SnZnSe2 (P-6m2); LDA (remark: doubtful: it includes the strain energy of another functional's geometry); formation energy from the elements: -0.31 eV/atom
NbZrSi2O8 (I-4m2), +3.6% uniaxial strain along [001]; SCAN; computed bandgap energy: 0.00 eV